Computed values

According to HSE06, Bi on Ge's site next to interstitial O in diamond-cubic Ge (Fd-3m) (net spin 1 μB at charge 0 and 0 μB at charge -1) (remark: one charge is never the lowest (negative U); the pair isn't bound at some charges; from an extrapolated curve; such barriers missed their lab check, and real ones can be far lower) has a classical thermal barrier for electron capture from the 1D configuration-coordinate model, starting charge state 0 of 0.00 eV and a height of the crossing point above the initial-state minimum in the configuration coordinate diagram, hole capture at q = -1 of 0.04 eV. According to rev-vdW-DF2, the reaction Mo((CH3)3CN)2(N(CH3)2)2* → Mo((CH3)3CN)2(CH3NCH2)(N(CH3)2)* + H* on Mo(110) precovered with 14.3 Al per nm² (1.75 nm² cell) has a breaking C-H bond distance at the TS of 1.48 Å, an imaginary frequency of the transition state (magnitude, rigid slab) of 1198 cm⁻¹, a total net Bader charge of the adsorbed species in the TS geometry of -2.80 e and a ZPE(TS) − ZPE(reactant state) of -0.22 eV. At the r2SCAN level, monoclinic (P21/c) ZrO2 with Eu on 6.25% of the cation sites and compensating vacancies on 1.56% of the O sites (stress-free, one quasi-random Zr30Eu2O63 cell) (remark: not checked against measurements) shows a ΔE vs. Pca2_1 of -37.2 meV per formula unit. According to HISS, substitutional Tc (Tc_{Si}) in Si (net spin 2 μB at charge +1 and 1 μB at charge 0) (remark: such values missed their lab check) has a vertical optical emission energy, conduction band to defect, charge +1 before capture of 1.05 eV, an E_abs for electron photoemission to the conduction band from q = 0 (vertical) of 1.23 eV, a vertical optical emission energy, defect to valence band, charge 0 before capture of 0.19 eV and a vertical photoionisation energy for hole release from charge state +1 of 0.37 eV. According to r²SCAN on r²SCAN+rVV10 geometries, a C atom (in CH4GaO; bonded to 3 H and Ga) of the adsorbed product of the step O-GaMe2* + H2O → O-GaMe(OH)* + CH4 (earlier: GaMe3 binds at O-H and loses Me as CH4) on hydroxylated wurtzite ZnO(0001) with a bridging OH density of 5.6 × 10¹⁴ cm⁻² (coverage 0.92 per nm²) (remark: the slab has an unscreened polarization field; the product may have lower forms) has a Q_Bader of C (ground state) of -0.38 e, a C Bader charge (core-hole state, incl. hole charge) of -1.21 e and an increase in the adsorbate's Bader electron population with the core hole (an overestimate of the charge transfer) of 0.23. At the level of a mean-field microkinetic model on optB88-vdW//rev-vdW-DF2 (worse than guessing on published processes), thermal ALD of Ru on Ru(10-11) from Ru(C2H5)Cp(CO)2, then H2O (doses: 10 Pa for 2 s then 100 Pa for 10 s, with 5 s purges) (remark: this model missed its lab check; the model has no sink for the precursor's carbon, so any that stays limits growth; no growth of Ru, with solid C favoured; that may be false, as this functional puts deposition too far uphill) shows a net Ru atom uptake per ALD cycle at 100 °C of 0.00 atoms/nm² and a net Ru atom uptake per ALD cycle at 200 °C of 0.00 atoms/nm². At the RPBE on r²SCAN geometries level, vacancy-mediated migration of K in VN (P-6m2, No. 187) (on V's site, paired with a vacancy of V) (remark: the same calculation in r2SCAN missed its lab check; a structure wasn't relaxed in its final electronic state) shows an extrinsic diffusion activation energy (fixed vacancy concentration) of 1.63 eV. At the PBEsol on r²SCAN geometries level, Rh impurity in MoC (P-6m2, No. 187) (rich limits set by the pure elements or spontaneous vacancies, ignoring other compounds) (remark: the same calculation in r2SCAN missed its lab check; this route is in doubt) shows an activation energy for C-vacancy-mediated diffusion at equilibrium under Mo-rich conditions, referenced to the most stable site of 7.82 eV and a C-rich equilibrium activation enthalpy of diffusion via V_C, with its most stable site as the zero of energy of 9.17 eV.